[MACE-MPA-0 (machine-learned potential)] cubic ZrRh2 (Fd-3m): longitudinal acoustic velocity (polycrystalline average) = 5.095 km s⁻¹, aggregate shear-wave velocity VS = 2.537 km s⁻¹, elastic Debye temperature θD = 331.5 K
[GGA-PBEsol] Ca4RuIrRh2N4 (Fmmm): longitudinal acoustic velocity (polycrystalline average) = 5.607 km s⁻¹, aggregate shear-wave velocity VS = 3.087 km s⁻¹, elastic Debye temperature θD = 411.6 K
[GGA-PBEsol] Ca6NiPd2In3 (Cmmm): longitudinal acoustic velocity (polycrystalline average) = 3.960 km s⁻¹, aggregate shear-wave velocity VS = 2.163 km s⁻¹, elastic Debye temperature θD = 250.0 K
[GGA-PBEsol] tetragonal Y6Zn2Al3In (I4mm): longitudinal acoustic velocity (polycrystalline average) = 4.827 km s⁻¹, aggregate shear-wave velocity VS = 2.767 km s⁻¹, elastic Debye temperature θD = 322.3 K
[PET-MAD-S 1.6 (machine-learned potential)] cubic CaLa2Se4 (Fd-3m): longitudinal acoustic velocity (polycrystalline average) = 3.371 km s⁻¹, aggregate shear-wave velocity VS = 1.110 km s⁻¹, elastic Debye temperature θD = 115.8 K
[GGA-PBEsol] Ca4N4SeS (C2): longitudinal acoustic velocity (polycrystalline average) = 5.316 km s⁻¹, aggregate shear-wave velocity VS = 2.887 km s⁻¹, elastic Debye temperature θD = 370.0 K
[PET-OMAD-S (machine-learned potential)] cubic Y2CuGa (Fm-3m): longitudinal acoustic velocity (polycrystalline average) = 4.262 km s⁻¹, aggregate shear-wave velocity VS = 2.329 km s⁻¹, elastic Debye temperature θD = 279.2 K
[GGA-PBEsol] monoclinic Ba4Sr2Te3S3 (Cm): longitudinal acoustic velocity (polycrystalline average) = 3.740 km s⁻¹, aggregate shear-wave velocity VS = 2.143 km s⁻¹, elastic Debye temperature θD = 217.2 K